HSE06 on r²SCAN geometries predicts that an O atom (bonded to 2 Ga and 1 Zn; 3.87 Å from the defect) at an O vacancy with one H 2.6 Å away (charge -1; as H on metal; the missing O was bonded to 1 Ga and 3 Zn; the metals nearest to the vacant site are Ga at 1.5 Å, Zn at 1.7 Å, Zn at 1.8 Å, Zn at 3.0 Å and Ga at 3.3 Å) in amorphous indium gallium zinc oxide with an atomic ratio of In:Ga:Zn = 1:3:2 (remark: such values missed their lab check; a learned potential made the glass; metals trap two of the electrons, and in HSE06 such forms are almost never as stable as charge +1) has a C_Q(¹⁷O) of 3.91 MHz. DFT (r2SCAN) predicts that an O atom (bonded to 2 Ga and 2 Zn; to 1 Ga and 2 Zn without the defect; 2.64 Å from the defect) at an O vacancy with one H 2.8 Å away (charge -1; as H on metal; the missing O was bonded to 3 Ga; the metals nearest to the vacant site are Ga at 1.5 Å, Ga at 1.6 Å, Ga at 2.5 Å, Zn at 3.3 Å and Zn at 3.7 Å) in amorphous Ga-Zn oxide (Ga:Zn = 1:2) (remark: such values missed their lab check; a learned potential made the glass; metals trap two of the electrons, and in HSE06 such forms are almost never as stable as charge +1) has a C_Q(¹⁷O) of 3.24 MHz and an EFG asymmetry parameter η of 0.43. DFT (r2SCAN) predicts that an O atom (bonded to 3 Ga; 3.65 Å from the defect) at interstitial H (charge -1; as a hydroxyl; nearest metals Ga at 2.2 Å, Zn at 2.5 Å, Ga at 2.5 Å, Ga at 2.7 Å and Ga at 3.1 Å) in non-crystalline Ga-Zn oxide of metal composition Ga:Zn = 5:1 (remark: such values missed their lab check; a learned potential made the glass; metals trap two of the electrons; includes a lasting rearrangement of the glass) has a C_Q(¹⁷O) of 3.70 MHz and an EFG asymmetry parameter η of 0.54. r²SCAN with semicore states predicts that an O atom (bonded to 2 Ga and 1 Zn at 1.86 to 2.02 Å) in non-crystalline Ga-Zn oxide of metal composition Ga:Zn = 1:1 (quenched, defect-free, sample ID 8) (remark: such values missed their lab check; a learned potential made the glass) has a C_Q(¹⁷O) of 4.62 MHz. DFT (r2SCAN) predicts that an O atom (bonded to 4 In; 3.52 Å from the defect) at an O vacancy holding one H (charge +1; as H on metal; the missing O was bonded to 2 In and 1 Ga; nearest metals Ga at 1.9 Å, In at 2.1 Å, In at 2.7 Å, In at 3.3 Å and In at 3.5 Å) in non-crystalline In-Ga oxide of metal composition In:Ga = 2:1 (remark: such values missed their lab check; a learned potential made the glass) has a C_Q(¹⁷O) of -2.74 MHz and an EFG asymmetry parameter η of 0.75. DFT (r2SCAN) predicts that an O atom (bonded to 2 In and 2 Ga; 3.98 Å from the defect) at interstitial H (charge -1; as H on metal; nearest metals In at 1.9 Å, In at 2.0 Å, Zn at 2.7 Å, Ga at 2.9 Å and In at 3.4 Å) in amorphous indium gallium zinc oxide with an atomic ratio of In:Ga:Zn = 3:1:1 (remark: such values missed their lab check; a learned potential made the glass; usually not the lowest form at this charge) has a C_Q(¹⁷O) of 2.37 MHz and an EFG asymmetry parameter η of 0.60. HSE06 on r²SCAN geometries gives an O atom (bonded to 3 Ga; 3.58 Å from the defect) at interstitial H (charge +1; as a hydroxyl; nearest metals Ga at 2.4 Å, Ga at 2.6 Å, Ga at 2.7 Å, In at 2.8 Å and In at 2.9 Å) in non-crystalline In-Ga oxide of metal composition In:Ga = 1:5 (remark: such values missed their lab check; a learned potential made the glass) a C_Q(¹⁷O) of 5.63 MHz. HSE06 on r²SCAN geometries predicts that an O atom (bonded to 2 Ga and 1 Zn; 2.72 Å from the defect) at an O vacancy holding two H (charge +2; as one H on metal and a hydroxyl; the missing O was bonded to 2 Ga and 2 Zn; nearest metals Ga at 1.7 Å, Ga at 2.3 Å, Zn at 2.4 Å, Zn at 2.5 Å and Ga at 3.5 Å) in non-crystalline Ga-Zn oxide of metal composition Ga:Zn = 2:1 (remark: such values missed their lab check; a learned potential made the glass) has a C_Q(¹⁷O) of 5.00 MHz.